DFT results

## ordered Sr0.25Ca0.75Ag in P4/mmm, #123
MACE-MPA-0 (machine-learned potential) results
shear modulus (Hill average): 16.29 GPa
Young's modulus (Hill average): 41.21 GPa
elastic constant C11: 51.84 GPa
elastic constant C12: 15.75 GPa
elastic constant C13: 19.72 GPa
elastic constant C33: 49.20 GPa

## ZrPt4Pd in Cmcm
EAM (force field) results
shear modulus (Hill average): 20.68 GPa
Young's modulus (Hill average): 59.73 GPa
Poisson's ratio (Hill average): 0.444
longitudinal speed of sound in a polycrystal: 3.535 km/s
transverse speed of sound in a polycrystal: 1.121 km/s
elastic Debye temperature: 149.4 K

## AlSe in R-3m, #166
HSE06+D3(BJ) results
shear modulus (Hill average): 21.59 GPa
Young's modulus (Hill average): 54.05 GPa
Poisson's ratio (Hill average): 0.252

## AgCsS3Te in P21/c, #14
MACE-MPA-0 (machine-learned potential) results
shear modulus (Hill average): 8.09 GPa
Young's modulus (Hill average): 20.73 GPa
Poisson's ratio (Hill average): 0.281
longitudinal speed of sound in a polycrystal: 2.566 km/s
transverse speed of sound in a polycrystal: 1.417 km/s
elastic Debye temperature: 148.2 K

## Hf3Zr6Ti3Fe2Se4 in P31m
PET-OMat-S (machine-learned potential) results
shear modulus (Hill average): 57.73 GPa
Young's modulus (Hill average): 148.7 GPa
elastic constant C11: 192.8 GPa
elastic constant C12: 81.15 GPa
elastic constant C13: 82.98 GPa
elastic constant C33: 173.3 GPa

## SrCaGeS4 in Fdd2
PET-OMat-S (machine-learned potential) results
shear modulus (Hill average): 19.20 GPa
Young's modulus (Hill average): 49.90 GPa
highest zone-centre vibration of the computed cell: 384.6 cm⁻¹
energy of mixing from Ca2GeS4 and Sr2GeS4 in the Fddd structure: 0.337 meV/atom
Poisson's ratio (Hill average): 0.300
longitudinal speed of sound in a polycrystal: 4.801 km/s

## In4MnRu3Sn4 in P4, #75
MACE-MPA-0 (machine-learned potential) results
shear modulus (Hill average): 43.49 GPa
Young's modulus (Hill average): 109.7 GPa
highest zone-centre vibration of the computed cell: 205.3 cm⁻¹
energy of mixing from RuInSn and MnInSn in the P4/mbm structure: -8.943 meV/atom
Poisson's ratio (Hill average): 0.261
longitudinal speed of sound in a polycrystal: 3.931 km/s

## MnTaTi4 in C2/m, #12
PET-OMat-S (machine-learned potential) results
shear modulus (Hill average): 54.95 GPa
Young's modulus (Hill average): 145.8 GPa
Poisson's ratio (Hill average): 0.327
longitudinal speed of sound in a polycrystal: 5.374 km/s
transverse speed of sound in a polycrystal: 2.725 km/s
elastic Debye temperature: 361.0 K

## ordered Ta0.5Nb0.5NiAl2 in Cm, #8
PET-OMat-S (machine-learned potential) results
shear modulus (Hill average): 49.09 GPa
Young's modulus (Hill average): 131.8 GPa
Poisson's ratio (Hill average): 0.342
longitudinal speed of sound in a polycrystal: 5.399 km/s
transverse speed of sound in a polycrystal: 2.647 km/s
elastic Debye temperature: 360.6 K

## ordered Mg0.5Cd1.5Pt3Si in R3m, #160
SevenNet-0 (machine-learned potential) results
shear modulus (Hill average): 23.79 GPa
Young's modulus (Hill average): 67.88 GPa
highest zone-centre vibration of the computed cell: 333.3 cm⁻¹
energy of mixing from Mg2Pt3Si and Cd2Pt3Si in the R-3m structure: -5.155 meV/atom
Poisson's ratio (Hill average): 0.426
longitudinal speed of sound in a polycrystal: 3.769 km/s

## BrCsF in I4/mmm, #139
LDA results
shear modulus (Hill average): 10.52 GPa
Young's modulus (Hill average): 28.09 GPa
Poisson's ratio (Hill average): 0.335
longitudinal speed of sound in a polycrystal: 3.025 km/s
transverse speed of sound in a polycrystal: 1.508 km/s
elastic Debye temperature: 166.4 K

## ordered Rb0.5Na0.5Mg0.5Cd0.5Bi in Pmm2, #25
GGA-PBEsol results
shear modulus (Hill average): 8.97 GPa
Young's modulus (Hill average): 22.97 GPa
energy of mixing from RbNaMg2Bi2 and RbNaCd2Bi2 in the P4mm structure: -8.559 meV/atom
Poisson's ratio (Hill average): 0.281
longitudinal speed of sound in a polycrystal: 2.298 km/s
transverse speed of sound in a polycrystal: 1.269 km/s

## Mg2Pb2SnS5 in R-3m
MACE-MPA-0 (machine-learned potential) results
shear modulus (Hill average): 26.69 GPa
Young's modulus (Hill average): 69.10 GPa
elastic constant C11: 81.93 GPa
elastic constant C12: 37.11 GPa
elastic constant C13: 42.86 GPa
elastic constant C33: 98.34 GPa

## MgPb3S2Se2 in R-3m, #166
PET-OMat-S (machine-learned potential) results
shear modulus (Hill average): 27.11 GPa
Young's modulus (Hill average): 69.28 GPa
elastic constant C11: 75.40 GPa
elastic constant C12: 35.68 GPa
elastic constant C13: 38.74 GPa
elastic constant C33: 93.82 GPa

## Cd2P4Sr3 in C2/m, #12
PET-OMat-S+D3(BJ) (machine-learned potential) results
shear modulus (Hill average): 35.03 GPa
Young's modulus (Hill average): 86.25 GPa
Poisson's ratio (Hill average): 0.231
longitudinal speed of sound in a polycrystal: 4.619 km/s
transverse speed of sound in a polycrystal: 2.732 km/s
elastic Debye temperature: 312.2 K

## CaAg2Zn2 in I4/mmm
PET-MAD-S 1.6 (machine-learned potential) results
shear modulus (Hill average): 13.01 GPa
Young's modulus (Hill average): 36.30 GPa
elastic constant C11: 59.25 GPa
elastic constant C12: 53.25 GPa
elastic constant C13: 56.06 GPa
elastic constant C33: 81.16 GPa

## PdNiIn3 in P-3m1
PET-OMat-S (machine-learned potential) results
shear modulus (Hill average): 36.92 GPa
Young's modulus (Hill average): 97.14 GPa
elastic constant C11: 125.8 GPa
elastic constant C12: 66.34 GPa
elastic constant C13: 60.26 GPa
elastic constant C33: 168.6 GPa

## CuAu-type CuInS2
WC results
shear modulus (Hill average): 25.76 GPa
Young's modulus (Hill average): 69.53 GPa
elastic constant C11: 123.4 GPa
elastic constant C12: 43.05 GPa
elastic constant C13: 65.68 GPa

## Ti4Hf2Ir4Co2AlGa3 in Fmm2
PET-OMat-S (machine-learned potential) results
shear modulus (Hill average): 49.03 GPa
Young's modulus (Hill average): 133.8 GPa
highest zone-centre vibration of the computed cell: 363.9 cm⁻¹
energy of mixing from Ti2HfIr2CoAl2 and Ti2HfIr2CoGa2 in the P-4m2 structure: -0.876 meV/atom
Poisson's ratio (Hill average): 0.364
longitudinal speed of sound in a polycrystal: 4.490 km/s

## ordered V3As0.75P0.25 in Fm-3, #202
SevenNet-0 (machine-learned potential) results
shear modulus (Hill average): 36.50 GPa
Young's modulus (Hill average): 102.2 GPa
highest zone-centre vibration of the computed cell: 224.5 cm⁻¹
energy of mixing from V3P and V3As in the Pm-3n structure: 5.464 meV/atom
Poisson's ratio (Hill average): 0.401
longitudinal speed of sound in a polycrystal: 5.707 km/s

## La2O7Si2 in P43212, #96
SevenNet-0 (machine-learned potential) results
shear modulus (Hill average): 33.50 GPa
Young's modulus (Hill average): 91.03 GPa
elastic constant C11: 195.4 GPa
elastic constant C12: 98.48 GPa
elastic constant C13: 50.81 GPa
elastic constant C33: 182.1 GPa

## ordered In0.25Al0.5Ga0.25P0.75As0.25 in Pm, #6
GFN1-xTB (tight binding) results
shear modulus (Hill average): 30.89 GPa
Young's modulus (Hill average): 80.67 GPa
energy of mixing from InGa3P3As and InAl3P3As in the Pm structure: -32.95 meV/atom
Poisson's ratio (Hill average): 0.306
Vickers hardness (empirical estimate): 4.664 GPa
longitudinal speed of sound in a polycrystal: 5.458 km/s

## AgCuGa2Se4 in Amm2, #38
PET-MAD-S 1.6 (machine-learned potential) results
shear modulus (Hill average): 21.58 GPa
Young's modulus (Hill average): 57.80 GPa
highest zone-centre vibration of the computed cell: 254.2 cm⁻¹
Poisson's ratio (Hill average): 0.339
longitudinal speed of sound in a polycrystal: 3.988 km/s
transverse speed of sound in a polycrystal: 1.968 km/s

## GeNi2PdPtSi in P21/m, #11
MACE-MPA-0 (machine-learned potential) results
shear modulus (Hill average): 47.70 GPa
Young's modulus (Hill average): 130.7 GPa
highest zone-centre vibration of the computed cell: 360.4 cm⁻¹
energy of mixing from PdPtNi2Ge2 and PdPtNi2Si2 in the P21/m structure: -5.131 meV/atom
Poisson's ratio (Hill average): 0.370
longitudinal speed of sound in a polycrystal: 4.661 km/s